- tetragonal PdCr (P4/mmm): SOGGA total magnetic moment per atom 0.00 Bohr magnetons per atom
- cubic SnAu2Mn (Fm-3m): AM05 total magnetic moment per atom 1.05 Bohr magnetons per atom
- Mn5Fe2Ni3 (P4/mmm): optB88-vdW total magnetic moment per atom 1.89 Bohr magnetons per atom
- rhombohedral Co3RuNbTa (R3m): SCAN+rVV10 (remark: doubtful) total magnetic moment per atom 0.81 Bohr magnetons per atom
- Fe2AsI (R3m), at 1.5 GPa: r2SCAN+rVV10 total magnetic moment per atom 1.30 Bohr magnetons per atom
- CrVZrN3 (P3m1): DFT-LDA total magnetic moment per atom 0.32 Bohr magnetons per atom
- trigonal Pr2O3 (praseodymium(III) oxide) (P-3m1), (11-20) in-plane biaxial strain of -1.2%: GGA-PBEsol total magnetic moment per atom 0.80 Bohr magnetons per atom
- Heusler AlCo2Ti: HSE06 hybrid DFT (remark: doubtful) total magnetic moment per atom 0.25 Bohr magnetons per atom; vs observed: saturation moment per atom 0.175 μB (L2_1)